formula & case & functional & remark & lower limit of the log₁₀ uptake-rate ratio, H-covered Ru to SiO$_{2}$, at 250 °C & lower limit of the log₁₀ uptake-rate ratio, H-covered Ru to SiO$_{2}$, at 350 °C & upper limit of log10 of the uptake rate on hydrogen-covered ruthenium over that on SiO$_{2}$ at 250 °C & upper limit of log10 of the uptake rate on hydrogen-covered ruthenium over that on SiO$_{2}$ at 350 °C \\
\hline
monolayer-H-covered Ru(0001) (fcc hollow sites) versus amorphous SiO$_{2}$ with 4.1 OH per nm² & initial uptake of tricarbonyl(trimethylenemethane)ruthenium with no inhibitor, precursor at 10 Pa & transition-state theory on r²SCAN+rVV10 (no better than guessing on published processes) & this method missed its lab check on sticking probabilities; first steps on ideal surfaces, not a film's selectivity; one patch of a glass that a learned potential made; the limits are for a further step that takes 1 s or no time; the reference surface relaxed to a lower form; the slab has a lower form; this approach missed its lab check on selectivity & -8.1 & -8.7 & -5.0 & -2.0 \\